rev-vdW-DF2 on r²SCAN+rVV10 geometries predicts that the reaction Si-C + H2S → Si-SH + H-C of one molecule with one Si-C bond in hydrogenated amorphous silicon carbonitride (a-SiCN:H, 39 at.% H, Si36N22C28H54 cell) (single typical site: bond length 1.84 Å, Si under attack with 2 N and 2 C neighbors, departing C with 2 H and 2 Si neighbors and angles to the bond of 106°, 113° and 114°) (remark: not checked against measurements; the glass is a bond-switching model) has a reactant complex energy with respect to the isolated molecule and the empty glass of 0.73 eV. r²SCAN on r²SCAN+rVV10 geometries gives the reaction Si-CH3 + HCl → Si-Cl + CH4 of one molecule with one Si-CH3 bond in p-OSG (SiCOH) with 2 CH3 per 3 Si (cell composition Si27C18O45H54) (at one 1.84 Å bond picked for a low transition state, with the attacked Si bonded to O at 1.61, O at 1.63, O at 1.63 and C at 1.84 Å, and the leaving C to 3 H and 1 Si at angles of 111°, 111° and 112° to the bond) (remark: not checked against measurements; the glass is a bond-switching model) a reactant complex energy with respect to the isolated molecule and the empty glass of -0.26 eV.